Compound  Space group  Case  Method  Remark  m_e* [m0]
Pb2HfTiO6  Fm-3m  -  PBE  doubtful  0.83
CdZn3O4  Amm2  -  vdW-DF2  -  0.09
Sc5InN6  P2/m  +1.6% (001) biaxial strain  WC  -  0.26
Sn3Si2GeS12  P1  -  PBE  doubtful  1.05